formula & space group & method & ρ_calc [g/cm³] & mean nearest-neighbour (NN) spacing [angstrom] & lattice parameter along the a axis [angstrom] & average distance d_avg from Ni to the 8 nearest atoms [angstrom] & average distance d_avg from Ag to the 8 nearest atoms [angstrom] \\
\hline
cubic intermetallic Ni7AgAu4In4 & P-43m, No. 215 & r2SCAN meta-GGA & 12.31 & 2.648 & 6.198 & 2.675 & 2.753 \\